Calculated properties

1. reaction Ir(acac)3* → Ir(acac)2* + acac* on Al/Ir-terminated IrAl(110), acac: acetylacetonate: r²SCAN+rVV10//rev-vdW-DF2 (remark: the same calculation in rev-vdW-DF2 missed its lab check; DFT didn't follow the whole path) energy barrier for the surface reaction from the adsorbed initial state 0.87 eV, transition-state energy relative to the gas-phase reactant -0.69 eV
2. Mo(C2H5)F4* → MoF4* + C2H5* on Mo(110): harmonic transition-state theory on rev-vdW-DF2 (remark: this method missed its lab check on barriers; DFT didn't follow the whole path) base-10 logarithm of the forward reaction rate constant in s⁻¹ at 200 °C 10.9, base-10 logarithm of the forward reaction rate constant in s⁻¹ at 300 °C 11.4, base-10 logarithm of the forward reaction rate constant in s⁻¹ at 400 °C 11.7, common logarithm of the rate constant of the back reaction in s⁻¹ per site, at 300 °C and unit coverages 4.6
3. corundum-type Ga2O3, P dopant on a Ga site, N_defect = 1e20 cm^-3, charge state +2, free-carrier scattering omitted: PBEsol (partly with r²SCAN force constants) + T-matrix and Boltzmann transport (remark: the same calculation in r2SCAN missed its lab check on dopants that give free carriers; the defect's scattering is probably a little low) mean phonon-defect scattering rate τ⁻¹ at a frequency of 1.5 THz 0.80 ns⁻¹, mean phonon-defect scattering rate τ⁻¹ at a frequency of 2 THz 3.3 ns⁻¹, mean phonon-defect scattering rate τ⁻¹ at a frequency of 3 THz 44 ns⁻¹, mean phonon-defect scattering rate τ⁻¹ at a frequency of 4 THz 70 ns⁻¹, mean phonon-defect scattering rate τ⁻¹ at a frequency of 6 THz 85 ns⁻¹, mean phonon-defect scattering rate τ⁻¹ at a frequency of 8 THz 110 ns⁻¹
4. Be-doped wurtzite ZnO with Be on 25% of cation sites, (0001)-oriented film at -3% biaxial strain, single Zn36Be12O48 special quasirandom structure: r²SCAN (remark: not checked against measurements) longitudinal sound velocity v_33^D 7.22 km/s